Computed values

compound & symmetry & system & functional & tensile surface stress averaged over directions [N/m] \\
\hline
Y$_5$Pd$_2$In$_4$ & Pbam & (100) face, top layer Y, then In & r2SCAN & 0.7 \\
SiSeS & C2/m & (100) face, top layer Se, then S & r²SCAN+rVV10 & 0.0 \\